According to SevenNet-0 (machine-learned potential), La2Ga2O2Se3S [Pmc21, No. 26] has a heat of formation of -1.80 eV/atom.
According to GGA-PBEsol, ordered Zn0.5Cd0.5SiAs2 [I-4, No. 82] has a heat of formation of -0.12 eV/atom.
According to GGA-PBEsol, YZr2Ni [P4mm, No. 99] has a heat of formation of -0.17 eV/atom.
At the TPSS level, Ga2Al2N3As [Cm] (remark: doubtful: it includes the strain energy of another functional's geometry) shows a heat of formation of -0.50 eV/atom.
At the SevenNet-0 (machine-learned potential) level, ordered Mg0.4Cd0.4Hg0.2Se [Imm2, No. 44] shows a heat of formation of -0.78 eV/atom.
At the SevenNet-0 (machine-learned potential) level, LaLu3O6 [R3, No. 146] shows a heat of formation of -3.63 eV/atom.
According to RPA@r²SCAN, CsCaCO3F [P-6m2, No. 187] has a heat of formation of -2.56 eV/atom.
At the r²SCAN level, BeNa2SiSe4 [I-4] shows a heat of formation of -0.97 eV/atom.
At the GGA-PBEsol level, Al5P2Sb3 [Imm2] shows a heat of formation of -0.26 eV/atom.
At the MACE-MPA-0 (machine-learned potential) level, ordered Mg0.5Hg0.5O [Pmmn, No. 59] shows a heat of formation of -1.51 eV/atom.
At the SOGGA11 level, W2GeP [P4mm, No. 99] shows a heat of formation of -0.13 eV/atom.
According to HSE, Ga2AlAsP4 [Amm2, No. 38] has a heat of formation of -0.23 eV/atom.
According to MS2, ordered In0.25Al0.75P [I-42m, No. 121] (remark: doubtful: it includes the strain energy of another functional's geometry) has a heat of formation of -0.62 eV/atom.
At the DFT-LDA level, AgCs2GaF6 [P-3m1, No. 164] (remark: doubtful: it includes the strain energy of another functional's geometry) shows a heat of formation of -2.54 eV/atom.
At the DFT-LDA level, MoPtNi2 [Pmm2, No. 25] (remark: doubtful: it includes the strain energy of another functional's geometry) shows a heat of formation of -0.15 eV/atom.
At the MACE-MPA-0+D3(BJ) (machine-learned potential) level, RbK2P [Fm-3m, No. 225] shows a heat of formation of -0.24 eV/atom.